detailed balance with unit sticking on rev-vdW-DF2 gives MoF4 adsorbed on the Mo(321) surface (remark: this method missed its lab check on binding energies; some starts fell apart, so it may be short-lived) a log10 k_des(200 °C) in s⁻¹ of -36.0, a log10 k_des(300 °C) in s⁻¹ of -26.4 and a log10 k_des(400 °C) in s⁻¹ of -19.7.